Computed values

Calculations on an In atom (bonded to 6 O at 2.08 to 2.36 Å) in amorphous InGaZnO4 (cooled at 3 K/ps) (defect-free, quenched sample 1) with DFT (r2SCAN) (remark: such values missed their lab check, which had only other elements; a learned potential made the glass; the sign means little, as η is near 1) yield a ¹¹⁵In NQCC (C_Q) of 238 MHz and a ηQ of 0.94. Calculations on randomly placed Al atoms on Ru sites in Ru2Al3 (I4/mmm) (3.0 per 100 lattice sites, or 8% of the Ru sites) with r2SCAN on PBEsol geometries yield an approx. Al share of PDOS(EF) of 13 % and an approx. Ru share of PDOS(EF) of 87 %. Calculations on a Hf atom (bonded to 6 O at 1.96 to 2.16 Å; 6.0 Å into the amorphous HfO2 from the interface) in a stack of amorphous HfO2 on amorphous InGaZn4O7 with hybrid DFT (HSE06) (remark: one small model of the interface) yield a ground-state intrinsic atomic orbital (IAO) charge on the hafnium atom of 1.50 e. With rev-vdW-DF2//r2SCAN+rVV10, we obtain for the reaction Hf(NMe2)4 → C8H23HfN4* + H* (by C-H scission; Hf(NMe2)4 = tetrakis(dimethylamido)hafnium) at a full inhibitor layer of HCOOH (bound by HCOOH → CHO2* + ½ H2; 6.7 per nm²), less one molecule per cell, on bare Cu(111) (1.48 nm² cell) (remark: not checked against measurements; an unconfirmed saddle; the inhibitors move aside, over an unknown barrier) a TS energy relative to separated reactants of -1.02 eV and an activation energy from the adsorbed state of 0.34 eV. With DFT (LDA), we obtain for perovskite SrTiO3 with 4 Ba for Sr in 8 formula units (one quasi-random cell, (001) film at +1% biaxial strain, space group Ama2, pseudocubic axes a ≤ b) (remark: not checked against measurements; for one orientation of the dopants; the cell is polar, so this may be a frozen ferroelectric's response; omits the quantum motion that keeps real SrTiO3 non-polar; includes local shifts around the defects) a P_ion (formal charges) of 18.7 μC cm⁻². Calculations on a (111) rs-MgO/rs-BeO SL (space group C2/m, 5 then 1 cation planes repeated, stress-free, pseudocubic axes c ≥ b ≥ a) with DFT (LDA) (remark: the same calculation in r2SCAN+rVV10 missed its lab check) yield a soft-mode frequency along the a axis of 414 cm^-1, a soft TO mode frequency for E ∥ b of 414 cm^-1, a soft-mode frequency (E ∥ c) of 264 cm^-1, a relative weight of the soft mode in the phonon part of the permittivity (E ∥ a) of 0.13, a relative weight of the soft mode in the phonon part of the permittivity (E ∥ b) of 0.20 and a soft-mode fraction of the ionic dielectric constant along c of 0.13. With PBEsol in Quantum ESPRESSO on r2SCAN+rVV10 geometries, we obtain for a shorted capacitor of wurtzite GaN (0001) between Pd(111) electrodes (8 cation planes thick, fcc Pd strained to fit the film, abrupt single-domain model) (remark: the same calculation in HSE06 missed its lab check; in GaN, electron barriers came out too high and hole barriers too low) an n-type Schottky barrier with polarisation pointing away from the interface of 1.26 eV, a φBn at the interface where P points from the film into the electrode of 1.03 eV, a Φp (P pointing away from the interface) of 0.68 eV and a Schottky barrier for holes ΦBp (P toward the contact) of 0.91 eV. Calculations on the ligand exchange reaction [Fe(H2O)6]²⁺ + C2H3N3 → [Fe(C2H3N3)(H2O)5]²⁺ + H2O in water (ligand, in any protonation state: 1,2,4-triazole) with ωB97M-V/SMD//B3LYP-D4 with 12 explicit outer waters (remark: this method missed its lab check; the method's mean absolute error on like measurements is 1.8 log units) yield a log K for binding at 25 °C of 3.7 and a ΔrG⦵(25 °C) of -21.0 kJ mol⁻¹. Calculations on wurtzite Al0.75Sc0.25N with B on 8.33% of the cation sites ((0001) film at +2% biaxial strain, one quasi-random Al32Sc12B4N48 cell, lowest unconstrained path found for polarization reversal in 48 formula units) with r2SCAN+rVV10 yield a transition-state cell volume normalized per cation site of 22.27 Å3, a c/a (TS) of 1.471 and a calculated E_gap (at the transition state) of 2.85 eV. Calculations on a C atom (in C2H3O; bonded to O and C, and to O of the surface) of reacted acetic acid (split into C2H3O (on Ir and O) and OH (on Ir)) on O-covered Ir(111) (0.25 ML, fcc sites, 2×2) (surface coverage 0.98 nm⁻²) with r2SCAN+rVV10 (remark: other products may be lower) yield a d_C-O of 1.27 angstrom, a bond length d(C-C) of 1.49 angstrom, a length of the C-O bond to the substrate of 1.27 angstrom and a vertical position with respect to the top non-H surface atom prior to adsorption of 1.4 angstrom. With r2SCAN+rVV10, we obtain for orthorhombic HfO2 (space group Pbca, antipolar) (on a (111) polar-phase template at 0% epitaxial strain, each phase in its own minimum-energy orientation) an average Bader charge per Hf atom of 2.73 e and an average Bader charge per O atom of -1.37 e. With r2SCAN+rVV10, we obtain for P21/c monoclinic HfO2 with cation-site Sc (3.12%) and anion-site F (1.56%) (fully relaxed, single Hf31ScO63F SQS) an ECN of Sc of 6.8, an average length of bonds to Sc of 2.142 angstrom, an ECN of Hf of 6.7, an average length of bonds to Hf of 2.125 angstrom, an ECN of O of 3.5 and an average length of bonds to O of 2.126 angstrom. With r2SCAN + T-matrix, we obtain for a K atom occupying an Al lattice site (KAl) in wurtzite AlN (P6_3mc, no. 186) (net charge -2 e) (remark: not checked against measurements; the defect's scattering is probably a little low; a weak resonance can come from the cell's size) a phonon-scattering resonance frequency f_res of 3.9 THz. Calculations on the etch step *SnF + *O + HF(g) + HF(g) → *SnF-F + *O-H + HF(g) (HF splitting its H-F bond over SnF and O, with a second HF as the proton's relay) on fluorinated rutile SnO2(110), with 4.7 terminal F and 4.7 bridging F per nm² (1.29 nm² slab model) with RPBE//r2SCAN+rVV10 (remark: not checked against measurements; other bonds change too; sensitive to the slab's thickness; the product isn't quite the equation's) yield a net energy change from isolated reactants to isolated products of 1.72 eV, an energy of reaction from infinitely separated reactants to surface-bound products prior to desorption of 1.49 eV and a desorption energy E_des of the volatile product of 0.23 eV. With PBEsol on rescaled r2SCAN geometries, we obtain for a free-standing [111] nanowire (d = 2.11 nm) of Mo (Im-3m, no. 229) (61-atom repeat unit) (remark: this method missed its lab check on elements' work functions) a workfunction ϕ of 4.53 eV. With G0W0@r2SCAN + r2SCAN+rVV10 relaxation energies, we obtain for interstitial Al in 2H-MoS2 (P63/mmc) (remark: a charge may not be stable; a lower state may be missing; not converged with the cell's size; not checked against measurements) a trap level Et − Ev (3+/2+) of -0.08 eV. With LC-ωPBE-D3(BJ)/SMD//B3LYP-D4 with no outer waters, we obtain for the ligand exchange reaction [Ni(H2O)6]²⁺ + C2H3N → [Ni(C2H3N)(H2O)5]²⁺ + H2O in water (ligand, in any protonation state: acetonitrile) (remark: the same calculation in ωB97M-V/SMD missed its lab check; the method's mean absolute error on like measurements is 8.8 log units) a log K for binding at 25 °C of 1.1. With transition-state theory on HSE06-D3(BJ)//r2SCAN+rVV10, we obtain for the reaction B2H6 → B2H5* + H* on clean p(2×2)-reconstructed Si(100) surface with asymmetric dimers (cell footprint 1.18 nm², gas pressure set to 10 Pa) (remark: r2SCAN+rVV10 missed its lab check on sticking probabilities; a by-product's leaving isn't counted; a lower path may exist; other bonds change too; the product can fall back, so it assumes a further step that takes 1 s) a log10 of the site-normalized net reaction rate in s⁻¹ at 150 °C, with competing channels neglected of 4.7, a log10 of the site-normalized net reaction rate in s⁻¹ at 250 °C, with competing channels neglected of 4.4, a log10 of the site-normalized net reaction rate in s⁻¹ at 350 °C, with competing channels neglected of 3.5 and a log10 of the site-normalized net reaction rate in s⁻¹ at 450 °C, with competing channels neglected of 1.5. Calculations on Fe on Al's site in alpha-Al2O3 (R-3c) (charge +2, 3 unpaired electrons, no free-carrier scattering, 1e20 defects/cm³) with HSE06 (partly with r2SCAN force constants) + T-matrix and Boltzmann transport (remark: the same calculation in r2SCAN missed its lab check on dopants that give free carriers; the defect's scattering is probably a little low; leaves out scattering by the defect's spin or reorientation) yield a phonon thermal conductivity normal to the c-axis at room temperature of 31.4 W/m-K and a κph(300 K) along c of 33.0 W/m-K. With B3LYP-D4/C-PCM, we obtain for the first transition state in the aqueous cleavage of the Ge-Ge bond of Ge(GeH3)(OH)2-GeH3 (a cluster model of germanium) by HF with acetic acid (3 further explicit waters, etchant at 1 mol/L, its parts already together, associative path; at this point: Ge-F forms and 2 H transfers) a r(Ge–Ge_leaving) of 2.441 angstrom, an abs(ν_imag) of 588 cm^-1, a forming Ge–F bond distance of 2.889 angstrom and a ∠(forming bond, bond to LG) of 73 deg. With DFT (r2SCAN), we obtain for amorphous indium gallium zinc oxide (In:Ga:Zn = 4:2:3 in atomic ratio) with interstitial hydrogen (q = +1, hydroxyl, d(O–Zn) = 2.02, 2.26 Å, d(O–In) = 2.21 Å, d(H···O) = 2.37 Å to the next O) (remark: a learned potential made the glass; this method's wavenumbers just missed their lab check) an ω(O-H), harmonic stretch of 3670 cm^-1, a d_O-H of 0.970 angstrom and a Bader charge of H of 0.60 e. With r2SCAN+rVV10, we obtain for the reaction Hf(NMe2)4 → C8H23HfN4* + H* (by C-H scission, on the surface's metal atoms; Hf(NMe2)4 = tetrakis(dimethylamido)hafnium) at a full inhibitor layer of 3-hexyne (bound by hexyne → C6H9* + ½ H2; 2.8 per nm²) on clean TiN(100) surface (slab cell with a surface area of 1.78 nm²) (remark: not checked against measurements; a product has no bond to the surface, and might desorb; its electronic state is in doubt) a ΔEr for forming the adsorbed products from the non-interacting reactants of 0.95 eV. With HSE06-D3(BJ)//r2SCAN+rVV10, we obtain for the reaction CH3* + H* → CH4(g) (recombinative desorption) at two neighbouring top atoms (Ge-CH3 and Ge-H) on otherwise H-covered Si(111) (1.15 nm² cell) (remark: not checked against measurements; a state with two lone dangling bonds may have a lower, spin-polarized form) a ΔE_rxn (separated products) of 1.48 eV, a surface reaction energy excluding product desorption of 1.31 eV and an energy of desorption of the gaseous product of 0.17 eV. With ωB97M-V//ωB97X-D3(BJ), we obtain for the gas-phase dissociation InEt2Cl⁻ → InEt2⁻ + Cl (remark: not checked against measurements) an E_diss at 0 K of 3.97 eV. With hybrid DFT (HSE06), we obtain for the H-vacancy pair (H_i–V_Si) in low quartz (SiO2) (charge -2, spin 1/2, about C1 symmetry, nucleus: O with 1 Si at 1.64 Å, with the most spin) a smallest-magnitude principal value of the ¹⁷O hyperfine tensor of 88.4 MHz, a ¹⁷O principal hyperfine coupling constant (middle by magnitude) of 91.4 MHz, a ¹⁷O principal hyperfine coupling constant (largest in magnitude) of -316 MHz and a core spin-polarisation contribution to A_iso(¹⁷O) of 115 MHz. Calculations on one iridium atom on an unsupported 1H-WSe2 monolayer with two neighbouring selenium vacancies on the upper side (binding site reached from above, in-plane periodic sheet, 79 atoms per cell excluding the adatom) with HSE06+rVV10 on r2SCAN+rVV10 geometries yield a highest occupied eigenvalue aligned to the electrostatic vacuum potential on the atom's side of -5.20 eV and an E_LUMO vs. vacuum level on the side with the atom of -4.07 eV. Calculations on the reaction CH3C(O)CHC(CH2)O* → CH3C(O)CHCCH2* + O* on Al/Ir-terminated IrAl(110) with harmonic transition-state theory on r2SCAN+rVV10//rev-vdW-DF2 (remark: the same calculation in rev-vdW-DF2 missed its lab check on barriers) yield a log10 of the forward rate constant in s⁻¹ at 200 °C of 2.4, a log10 of the forward rate constant in s⁻¹ at 300 °C of 4.3, a log10 of the forward rate constant in s⁻¹ at 400 °C of 5.6 and a log₁₀(k_−1/s⁻¹), reverse step, per site with θ = 1 for each reacting adsorbate, T = 300 °C of 3.9. With B2GP-PLYP-D3(BJ)//ωB97X-D3(BJ), we obtain for the gas-phase EI fragmentation CFBr2I + e⁻ → [CBr2I]⁺ + F + 2e⁻ (remark: this method's mean absolute error is over its lab check's limit) a thermodynamic threshold energy at 0 K of 11.85 eV. Calculations on the second transition state in the aqueous cleavage of the Si-N bond of Si(NH2)2-NH in the ring Si(NH2)2NH(SiH2NH) (a cluster model of silicon nitride) by H3PO4 (3 further explicit waters, etchant at 1 mol/L, associative path; at this point: 2 H transfers) with B3LYP-D4/C-PCM yield a Si–N_LG distance (LG: leaving group) of 1.908 angstrom and an abs(ν_imag) of 863 cm^-1. Calculations on tetragonal WSi2 (I4/mmm) with r2SCAN + Boltzmann transport (remark: this method missed its lab check) yield an electron mean free path in the a direction at 295 K, as the ρλ product over the electron-phonon resistivity of 44.0 nm, an electron mean free path in the c direction at 295 K, as the ρλ product over the electron-phonon resistivity of 53.8 nm, an a-axis electron mean free path at 295 K (current-weighted average) of 46.8 nm and an electron mean free path along [001], weighted by contribution to the current, at 295 K of 54.1 nm. Calculations on gaseous SiH(vinyl)⁻ (doublet, anion of: hydrido(vinyl)silicon) with ωB97X-D3(BJ) yield a Si Hirshfeld charge of -0.41 e, a Hirshfeld charge of the monatomic H ligand on the Si center of -0.16 e, a Hirshfeld charge of the vinyl ligand of -0.43 e, a Hirshfeld spin population ρ_spin(Si) of 0.72, an unpaired spin population on the terminal H of the central Si from Hirshfeld analysis of 0.03 and a vinyl Hirshfeld spin population of 0.26. With DFT (PBEsol), we obtain for nitrogen atoms inserted at random interstitial positions in NiSi2 (Fm-3m, no. 225) (12.1 defects per 100 lattice sites) (remark: not fully relaxed) a density of 4.66 g cm⁻³ and a volumetric strain with respect to the ideal crystal with an equal number of sites (error bar of at least 0.5 percentage points) of 9.1 %.